Ir16ZnAl15 (Fm-3m) / r²SCAN / formation energy from the elements: -1.01 eV/atom
MoNi (P21/m) / r²SCAN / formation energy from the elements: 0.00 eV/atom